Simulation summary

crystal; space group; case; method; result
zinc-blende boron nitride; -; vanadium replacing B, spin-3/2 defect with charge -1 in a roughly C_3v configuration; r2SCAN on HSE06 geometries; "total spin population on the B atoms 0.52 electrons; total spin population on the N atoms 0.36 electrons; total spin population on the V atoms 2.13 electrons"
beta-Si3N4; P63/m; B on Si's site next to Mg on Si's site, charge -2, spin 1/2, about Cs symmetry; HSE06; "total spin population on the B atoms -0.01 electrons; total spin population on the Mg atoms 0.00 electrons; total spin population on the N atoms 0.99 electrons; total spin population on the Si atoms 0.02 electrons"